- AlP0.0625As0.9375/Al0.375In0.625P grown on GaAs(110): HSE06 with spin–orbit coupling conduction band offset ΔEc (positive if lower in the first layer) 0.074 eV, valence band offset ΔEv (positive if lower in the second layer) 0.018 eV, calculated bandgap of the first layer 1.986 eV, calculated bandgap of the second layer 2.078 eV
- PbZrO3/LaSc0.25Lu0.75O3 on LaSc0.25Lu0.75O3(001): a dielectric-dependent hybrid with spin–orbit coupling (remark: this method failed a lab check: barrier for electrons) conduction band offset ΔEc (positive if lower in the first layer) 2.505 eV